Simulation summary

Within PBEsol, rhombohedral NaLaSSe in R3m is found to have a V/N of 26.2 Å3/atom. Within r²SCAN, tetragonal SrMg$_6$In$_2$ in P4/mmm is found to have a lowest zone-center optical phonon frequency (negative if imaginary) of 65.12 cm^-1. Within HSE06, monoclinic HfTa$_3$Pd$_2$Si$_4$ in Cm is found to have a calculated bandgap of 0.00 eV. Within HSE06, tetragonal BaNa$_2$La in P4/mmm (on the lattice of BaCa2La) is found to have a calculated bandgap of 0.00 eV. monoclinic Cu$_2$CdGeSe$_3$Te in Cm (+0.5% uniaxial strain along [010]) was studied in r²SCAN, where its lattice parameter a equals 8.328 Å, its unit-cell edge length b equals 8.339 Å, its lattice parameter c equals 6.962 Å, its crystallographic density D$_x$ equals 5.743 g/cm^3, its mean distance to the closest neighbouring atom equals 2.465 Å and its minimum first-shell distance around Se equals 2.411 Å. Within HSE06, orthorhombic Sr$_4$SiGeO$_8$ in F222 (+0.75% shear strain between [100] and [001]) is found to have a calculated min. direct gap of 5.483 eV, an energy relative to the unstrained structure of 0.087 meV atom⁻¹ and a shearing stress of 0.237 GPa. Within vdW-DF-cx, trigonal YScAlN$_3$ in P3m1 (remark: doubtful: the gap is so narrow that the bands may be inverted) is found to have a directional harmonic mean hole mass ⟨1/m$_h$*⟩⁻¹ of 0.426 m_e. WGe2 in I4/mmm (+1% uniaxial strain along [110]) was studied in r²SCAN, where its V/N equals 15.2 Å3/atom. rhombohedral SrPtGe$_2$ in R$\bar{3}$m was studied in r²SCAN, where its near-Fermi-level density of states (DOS, window half-width ≈ 0.2 eV) equals 0.293 states/eV per atom, its average Fermi velocity equals 7.480 10⁵ m/s, its direction-averaged ω$_p$ equals 4.641 eV, its unscreened plasma energy in the basal plane equals 5.123 eV, its Drude plasma energy ħω_p along the c axis equals 3.481 eV and its direction-averaged ρλ equals 17.79 10⁻¹⁶ Ω m². orthorhombic Gd$_2$CoIr$_5$Pt$_4$ in Immm was studied in HSE06 (remark: doubtful: the cell isn't fully relaxed), where its net spin moment equals 1.34 μ_B/atom. Within PBEsol, monoclinic ZrSnTaSe$_4$Te$_2$ in Cm is found to have a crystallographic density D$_x$ of 6.728 g/cm^3, a mean distance to the closest neighbouring atom of 2.663 Å, a lattice parameter a of 14.08 Å, a unit-cell edge length b of 3.664 Å, a lattice parameter c of 9.602 Å and a ∠(a, c) of the conventional cell of 106.5 degrees. tetragonal FeNiSi$_2$ in P4/mmm was studied in PBEsol, where its net spin moment equals 0.17 μ_B/atom.